Calculated properties

the gas-phase reaction MgF2 → MgF + F was studied in a collision-limit estimate on r2SCAN-D4//PBE0-D3(BJ) (remark: not checked against measurements), where its log10 of the upper limit to the high-pressure-limit rate constant (s⁻¹) at 200 °C equals -45.6, its log10 of the upper limit to the high-pressure-limit rate constant (s⁻¹) at 300 °C equals -34.7 and its log10 of the upper limit to the high-pressure-limit rate constant (s⁻¹) at 400 °C equals -27.0.
the reaction AlH(N(CH3)2)2* → Al(N(CH3)2)2* + H* on Al-terminated Al3Ti(110) was studied in optB88-vdW//rev-vdW-DF2 (remark: this method puts whole depositions too far uphill), where its surface reaction energy ΔE, each adsorbate in its own cell equals 0.16 eV.
The etch step F2(g) → F (near the surface, with no covalent bond to it) + F (on 1 B) (F2 breaking its F-F bond) on monolayer h-BN (supercell cross-section 1.35 nm²) was studied in r2SCAN+rVV10 (remark: not checked against measurements; a spin crossing wasn't calculated; a structure isn't fully relaxed), where its activation energy of the reverse reaction equals 0.32 eV.
Within HSE06, a Hf atom (bonded to 5 O at 1.97 to 2.21 Å and 1 Sb at 3.34 Å; bonded to the added Sb; 2.4 Å into the amorphous HfO2 from the interface) at a Si dangling bond (backed by three Si) with Sb in place of the Si (charge 0; 0.3 Å into the Si from the interface) in a stack of Si(001)–HfO2 interface (remark: one small model of the interface) is found to have an IAO partial charge on Hf in the ground state of 1.50 e.
one W atom on free-standing single-layer 1H-MoS2 with a lone substitutional Re on one Mo position was studied in HSE06+rVV10 on r2SCAN+rVV10 geometries (remark: not checked against measurements; a trap on the path costs more to leave), where its barrier to cross the sheet from its landing position equals 2.41 eV.
a pair of neutral Sn and La atoms in vacuum (lowest-energy state found, with respect to the isolated atoms) was studied in scalar-relativistic CCSD(T) (remark: not checked against measurements), where its energy relative to the separated atoms at R = 1.6 Å equals 32.74 eV, its energy relative to the separated atoms at R = 2.2 Å equals 1.379 eV, its energy relative to the separated atoms at R = 2.4 Å equals -0.806 eV and its energy relative to the separated atoms at R = 2.6 Å equals -1.732 eV.
Within optB88-vdW//rev-vdW-DF2, the reaction Mo(CH2CHCH2)4* → Mo(CH2CHCH2)3(CH2CHCH)* + H* on Mo(110) (remark: this method puts whole depositions too far uphill) is found to have a surface reaction energy ΔE, each adsorbate in its own cell of -4.10 eV.
Within LAK on r2SCAN geometries, an O atom (bonded to 3 In and 1 Zn at 2.03 to 2.32 Å) in In-Ga-Zn oxide (amorphous, 2:1:2 metal atomic ratio) (sample 1, generated by quenching, no defect introduced) (remark: such values missed their lab check; a learned potential made the glass; the sign means little, as η is near 1) is found to have a ¹⁷O quadrupole coupling constant (C_Q) of -1.69 MHz.
BF3 adsorbed on a free monolayer of MoS2, with one top S in 16 missing (coverage 0.72 per nm², intact) was studied in r2SCAN+rVV10, where its adsorbate charge state from Bader charge analysis (net charge, electron gain negative) equals -0.04 e and its vacuum-level change caused by the adsorbate equals 0.04 eV.
Within ωB97M-V//ωB97X-D3(BJ), the gas-phase dissociative electron attachment e⁻ + InMe(iPr) → In(iPr)⁻ + CH3 (remark: not checked against measurements) is found to have a 0 K thermochemical threshold energy of 0.96 eV.
wurtzite GaN alloyed with Ca and Zr at 8.33% and 8.33% of the cation sites, respectively ((0001) film, biaxial strain ε = -2%, one quasi-random cation arrangement in a Ga40Ca4Zr4N48 cell) was studied in r2SCAN+rVV10, where its cell volume divided by the number of cation sites equals 23.53 Å3, its c/a equals 1.657, its mean u parameter equals 0.3752 and its σ_in-plane, mean (+ tensile, − compressive) equals -7.4 GPa.
Within PBE0-D3(BJ)/SMD//B3LYP-D4, the reaction Si(SiH3)(OH)F-SiH3 + H2O (Si-Si cleavage, aqueous, Si cluster model) (competing associative path, not the lowest found, 3 extra explicit waters, pure water) (remark: this method missed its lab check) is found to have an overall free-energy barrier ΔG‡ (25 °C, largest climb from the reactants or any earlier minimum) of 81.6 kJ mol⁻¹.